DFT results

reaction of adsorbed Al(C2H5)3 with adsorbed TiBr4 to give adsorbed Al(C2H5)3Br and adsorbed TiBr3 on Al-terminated γ-TiAl(110) | rev-vdW-DF2 (remark: the saddle is only one stage's, and another may be higher; DFT didn't follow the whole path) | Ti–Br distance in the transition state, breaking bond 3.40 Å | Al-Br bond length in the transition state (forming bond) 2.77 Å | rigid-slab imaginary frequency at the first-order saddle point, given as a positive number 47 1/cm | Q_ads^TS (Bader, net) -1.78 e | zero-point energy correction to the forward activation energy -0.02 eV
Ti(HBr)NBr2* dissociation into TiNBr2* and HBr* on the N/Ti-terminated TiN(100) surface | rev-vdW-DF2 (remark: freeing the products takes more than this barrier; a reactant or product has no intact minimum) | Ti–Br distance in the transition state, breaking bond 3.79 Å | rigid-slab imaginary frequency at the first-order saddle point, given as a positive number 25 1/cm | Q_ads^TS (Bader, net) -0.79 e | zero-point energy correction to the forward activation energy 0.01 eV